When LiY₂AuO₂Te₂ (P4̄m2, tetragonal) (+1.6% uniaxial strain along [100]) is calculated with PET-OMat-S (machine-learned potential) (remark: without LO-TO splitting), the highest-frequency Γ mode without LO–TO splitting is 456 cm^-1.
We ran HSE06 on ordered Cd₀.₂₅Hg₀.₅Zn₀.₂₅S₀.₇₅Se₀.₂₅ (Pm, monoclinic) and found that its volume per atom is 25 Å3/atom.
When intermetallic MnIrPtAu (Pmmm, orthorhombic) is calculated with HSE06 (remark: not the ground state), the volume per atom is 15 Å3/atom.
We ran rVV10 on WHfSe₃Te (P3m1, trigonal) and found that its lowest optical phonon frequency at Γ (imaginary shown as negative) is 11.63 cm^-1.
When scandium indium nitride (Sc₂InN₃) (Immm, orthorhombic) (+1% uniaxial strain along [100]) is calculated with GLLB-SC, the calculated direct band gap is 3.272 eV.
When intermetallic Zr₆AuSn (Pm3̄, cubic) is calculated with N12, the D(E) averaged from about 0.4 eV below to about 0.4 eV above E_F is 0.882 states/eV per atom.
We ran r²SCAN on rubidium potassium iridium oxide (Rb₂KIrO₆) (Fm3̄m, cubic) and found that its energy at which optical absorption first reaches 10 per micrometre is 1.486 eV, its reflectance at 589 nm is 59.57 %, its refractive index at 589 nm is 2.240, its extinction coefficient at 589 nm is 3.415, its refractive index at 193 nm is 2.477 and its extinction coefficient at 193 nm is 0.125.
When ordered GaP₀.₄As₀.₄Sb₀.₂ (R3m, rhombohedral) is calculated with GFN1-xTB (tight binding), the lowest optical phonon frequency at Γ (imaginary shown as negative) is 26.85 cm^-1.
We ran r²SCAN on Y2TaNbO8 (P2) and found that its volume per atom is 12 Å3/atom.
When B5N3PAs (Imm2) (+1.5% shear strain between [001] and [100]) is calculated with PBEsol, the strain energy per atom is 1.413 meV per atom and the shear component of the stress tensor is 3.661 GPa.
We ran PBEsol on ordered Sn₀.₅Ge₀.₅Pb₂ (P3m1, trigonal) and found that its lowest optical phonon frequency at Γ (imaginary shown as negative) is 12.62 cm^-1.
When KPH₂ (Imm2, orthorhombic) is calculated with LDA (remark: doubtful: it includes the strain energy of another functional's geometry), the E_form is -0.3 eV atom⁻¹.
We ran r²SCAN on intermetallic AgLaZnIn₂ (I4mm, tetragonal) and found that its volume per atom is 24 Å3/atom.
When Sb₄GaNAs₄ (I4̄, tetragonal) is calculated with r2SCAN+rVV10, the D(E) averaged from about 0.2 eV below to about 0.2 eV above E_F is 0.100 states/eV per atom.
When Hf2Zr4B3C (C2) is calculated with r²SCAN, the D(E) averaged from about 0.2 eV below to about 0.2 eV above E_F is 0.505 states/eV per atom.
We ran HISS on MgGe4O9 (C2) and found that its calculated direct band gap is 6.202 eV.
When Ti₄SiC₂Sb (P6̄m2, hexagonal) is calculated with PBEsol, the volume per atom is 14 Å3/atom.
We ran r2SCAN+D4 on ordered Mg₀.₂Cd₀.₈Se₀.₈S₀.₂ (P1, triclinic) (remark: doubtful: it includes the strain energy of another functional's geometry) and found that its formation energy referenced to the I4̄ phases of MgCd₄S₅ and MgCd₄Se₅ is 0.65 meV per atom.
We ran HSE06 on lead cadmium tin selenide (Pb₂CdSnSe₄) (R3̄m, rhombohedral) and found that its E_form is -0.5 eV atom⁻¹.
We ran HSE06 on intermetallic CaZn₂Ga₃ (P6/mmm, hexagonal) and found that its lowest optical phonon frequency at Γ (imaginary shown as negative) is 46.13 cm^-1.
We ran HSE06 on Ga2BNP2 (Cm) and found that its effective mass of electrons is 0.35 m0.
We ran PET-OMat-S (machine-learned potential) on intermetallic CaRuPdIn (F4̄3m, cubic) and found that its E_form is -0.2 eV atom⁻¹.
When dry ice (carbon dioxide) is calculated with LDA, the calculated bandgap is 6.7 eV.
We ran r²SCAN on MnFeCo6B4 (Amm2) and found that its E_form is -0.3 eV atom⁻¹.